First-principles data

reaction Rh(MeCp)(chd)* → Rh(MeCp)* + chd* on Rh(211), chd: 1,3-cyclohexadiene by RPBE//rev-vdW-DF2 (remark: an adsorbate's ring lies on the surface, and has nearly left its metal; DFT didn't follow the whole path) → activation energy from the adsorbed reactant 0.03 eV
reaction Al(N(CH3)2)* → Al* + N(CH3)2* on Al/Rh-terminated RhAl(110) precovered with 5.9 P per nm², slab area 1.01 × 10⁻¹⁴ cm² per cell by r²SCAN+rVV10//rev-vdW-DF2 (remark: the same calculation in rev-vdW-DF2 missed its lab check on clean surfaces' barriers; the surface itself rearranges; the barrier may be too high, as the path starts above the reactants' lowest state) → activation energy from the adsorbed reactant 1.38 eV, E_a of the reverse step, with the products adsorbed apart as the reference 0.31 eV
reaction AlH3(N(CH3)3)* → AlH3* + N(CH3)3* on Al-terminated θ-CuAl2(001) precovered with 1.1 iPr-amd per nm², 1.83 nm² cell, iPr-amd: N,N'-diisopropylacetamidinate by RPBE//rev-vdW-DF2 → activation energy from the adsorbed reactant 0.92 eV, transition-state energy referenced to the vapour-phase reactant 0.50 eV
CH₃CH₂I* → CH₃CHI* + H* on Ru(0001) with 1.3 2,3-dimethylbutadiene molecules per nm² preadsorbed, 1.59 nm² cell, dmbd: 2,3-dimethylbutadiene by rev-vdW-DF2 (remark: this method missed its lab check on clean surfaces' barriers; only an estimate, as no saddle converged; further bonds break past the saddle; the top lies below the separated reactants or products) → activation energy from the adsorbed reactant 0.65 eV, E_a of the reverse step, with the products adsorbed apart as the reference -0.79 eV
*CH₃OH → *CH₃O + *H on Ir(111) predosed with oxygen to 9.7 atoms nm⁻², slab area 1.03 × 10⁻¹⁴ cm² per cell by r²SCAN+rVV10//rev-vdW-DF2 (remark: the same calculation in rev-vdW-DF2 missed its lab check on clean surfaces' barriers; the layer rearranges into a higher form than its reference, and a lower one may exist; the barrier may be too high, as the path starts above the reactants' lowest state; the search may have missed a lower arrangement of the layer) → activation energy from the adsorbed reactant 1.47 eV, E_a of the reverse step, with the products adsorbed apart as the reference 0.45 eV
loss of one H atom from adsorbed CH₃C(CH₃)NH to the Hf/N-terminated HfN(100) surface, leaving CH₃C(CH₂)NH* and H* by rev-vdW-DF2 (remark: this method missed its lab check; the barrier may be far too high, as the path may not begin at the reactant's lowest pose) → activation energy from the adsorbed reactant 1.00 eV, transition-state energy referenced to the vapour-phase reactant -0.78 eV
reaction AlBr* → Al* + Br* on Al-terminated D023-ZrAl3(110) by optB88-vdW//rev-vdW-DF2 (remark: the same calculation in rev-vdW-DF2 missed its lab check) → activation energy from the adsorbed reactant 0.23 eV, transition-state energy referenced to the vapour-phase reactant -1.60 eV
splitting of surface-bound WBr₅ into adsorbed WBr₄ and one bromine adatom on the silicon-terminated (112) face of tetragonal WSi₂ precovered with 7.2 hydrogen atoms per square nanometer, slab area 1.24 × 10⁻¹⁴ cm² per cell by rev-vdW-DF2 (remark: this method missed its lab check on clean surfaces' barriers; the layer rearranges into a higher form than its reference, and a lower one may exist; the top lies below the separated reactants or products) → activation energy from the adsorbed reactant -0.02 eV, change in apparent activation energy relative to the clean surface, both measured from the gas phase 1.42 eV
AlH(CH₃)₂(a) → AlH(CH₃)(a) + CH₃(a) on Al-terminated RuAl(100) with 6.5 adsorbed CH₃ per nm², slab area 1.07 × 10⁻¹⁴ cm² per cell by optB88-vdW//rev-vdW-DF2 (remark: the same calculation in rev-vdW-DF2 missed its lab check on clean surfaces' barriers; the layer rearranges into a higher form than its reference, and a lower one may exist) → activation energy from the adsorbed reactant 1.04 eV, E_a of the reverse step, with the products adsorbed apart as the reference 0.55 eV, transition-state energy referenced to the vapour-phase reactant -0.14 eV, change in apparent activation energy relative to the clean surface, both measured from the gas phase 1.18 eV
the reaction NiI* → Ni* + I* on Ni/Si-terminated NiSi(010) (axes b < a < c) by rev-vdW-DF2 (remark: this method missed its lab check) → activation energy from the adsorbed reactant 0.29 eV
Si(CH₃)₃* → Si(CH₃)₂* + CH₃* on the Al/Cu-terminated η2-CuAl(001) surface, indexed with b < c < a by optB88-vdW//rev-vdW-DF2 (remark: the same calculation in rev-vdW-DF2 missed its lab check) → activation energy from the adsorbed reactant 0.93 eV
reaction MoH2Cp2* → MoH2(Cp)* + (Cp)* on Mo(321) precovered with 1.8 (Cp) per nm², slab area 1.67 × 10⁻¹⁴ cm² per cell by rev-vdW-DF2 (remark: this method missed its lab check on clean surfaces' barriers; an adsorbate's ring lies on the surface, and has nearly left its metal; an adsorbed state may be short-lived; it may split as it lands; the barrier may be far too high, as the path may not begin at the reactant's lowest pose) → activation energy from the adsorbed reactant 0.51 eV